First-principles data

PdCu2Sn4 (R-3m) by r²SCAN (remark: metallic, and in good metals electrons carry most of the heat) => bulk over shear modulus 2.74, longitudinal sound speed 3.96 km/s, transverse sound speed 1.96 km/s, mean sound speed 2.20 km/s, Debye temperature 240 K, minimum lattice thermal conductivity 0.59 W/(m K)